Calculated properties

When the (10-10) face of greenockite (cadmium sulfide) (14.3 Å film) is calculated with DFT (PBEsol), the nearest-neighbor distance averaged over all atoms is 2.478 Å, the film thickness measured between the outermost atomic centers is 12.31 Å and the minimum nearest-neighbour distance is 2.398 Å.
When a 2D slab of BiO4PS4Ta2 (space group Cm) (2 layers) is calculated with PBE+D3(BJ), the nearest-neighbor distance averaged over all atoms is 2.066 Å, the thickness t measured between outermost atomic centres is 7.975 Å and the average interlayer spacing is 5.237 Å.
We ran DFT (PBEsol) on the (100) surface of Zr2Ga (space group I4/mcm) (13.2 Å film) and found that its nearest-neighbor distance averaged over all atoms is 2.742 Å, its film thickness measured between the outermost atomic centers is 11.36 Å and its minimum nearest-neighbour distance is 2.694 Å.
We ran DFT-LDA on the (100) surface of BaFe2S4 (space group I4/m) (3.6 Å film) (remark: doubtful) and found that its nearest-neighbor distance averaged over all atoms is 2.243 Å, its film thickness measured between the outermost atomic centers is 2.911 Å and its minimum nearest-neighbour distance is 2.083 Å.
We ran DFT (PBE) on the (001) face of rock-salt scandium phosphide (space group Fm-3m) (8.0 Å film) and found that its nearest-neighbor distance averaged over all atoms is 2.612 Å, its film thickness measured between the outermost atomic centers is 5.444 Å and its minimum nearest-neighbour distance is 2.567 Å.
We ran DFT (PBE) on the (110) surface of IrSn4 (space group Ccce) (8.4 Å film) and found that its nearest-neighbor distance averaged over all atoms is 2.694 Å, its film thickness measured between the outermost atomic centers is 7.541 Å and its minimum nearest-neighbour distance is 2.666 Å.
When the (111) face of vacancy-ordered double perovskite rubidium hexachlorotellurate (18.3 Å film) is calculated with DFT (PBE), the nearest-neighbor distance averaged over all atoms is 2.797 Å, the film thickness measured between the outermost atomic centers is 15.17 Å and the minimum nearest-neighbour distance is 2.547 Å.
We ran DFT (PBEsol) on a 2D slab of HfSSeTe2Zr and found that its nearest-neighbor distance averaged over all atoms is 2.672 Å, its thickness t measured between outermost atomic centres is 3.746 Å, its cell length a is 7.535 Å, its cell length b is 13.01 Å, its mean Se–neighbor distance (3 nearest neighbors) is 2.669 Å and its mean S–neighbor distance (3 nearest neighbors) is 2.547 Å.
When the (100) face of Al4As5Ga (space group I-4) (4.5 Å film) is calculated with DFT (PBEsol), the nearest-neighbor distance averaged over all atoms is 2.584 Å, the film thickness measured between the outermost atomic centers is 3.866 Å and the minimum nearest-neighbour distance is 2.575 Å.
We ran r2SCAN meta-GGA on the (100) surface of La2Ni2In (space group P4/mbm) (7.5 Å film) and found that its nearest-neighbor distance averaged over all atoms is 2.591 Å, its film thickness measured between the outermost atomic centers is 6.583 Å and its minimum nearest-neighbour distance is 2.443 Å.
We ran DFT (PBEsol) on the (110) face of zinc-blende ZnS (17.1 Å film) and found that its nearest-neighbor distance averaged over all atoms is 2.293 Å, its film thickness measured between the outermost atomic centers is 15.45 Å and its minimum nearest-neighbour distance is 2.246 Å.
When the (100) surface of Sr2CN2Cl2 (space group C2/m) (4.8 Å film) is calculated with DFT (PBEsol), the nearest-neighbor distance averaged over all atoms is 2.004 Å, the film thickness measured between the outermost atomic centers is 3.219 Å and the minimum nearest-neighbour distance is 1.235 Å.